Crystal, Symmetry, measured, Method, Remark, Formation energy [eV/atom]
Ir5Ni, No. 123, -, RPA@r²SCAN, -, 0.00
KCuSe, P63/mmc, -, PET-MAD-S 1.6 (machine-learned potential), -, -0.83
KCrS2O8, P-3, KCrS2O8 (phase not stated): formation enthalpy -562 kcal/mol (298 K), GGA-PBEsol, -, -1.76
Cr2Co, No. 227, -, r²SCAN, "doubtful: a missing or small moment may come from starting with too little spin, or none", 0.56
Mo2TaV3C4, No. 164, -, r²SCAN, -, -0.33
LaCr2Si2, I4/mmm, -, MACE-MPA-0 (machine-learned potential), not the ground state; doubtful: it relaxed to a cell whose proportions differ from the given one's by over 8%, -0.35
CrCo4Ga3, No. 123, -, HSE, doubtful, -0.04
W2As2Se, No. 166, -, r²SCAN+D3(BJ), -, 0.33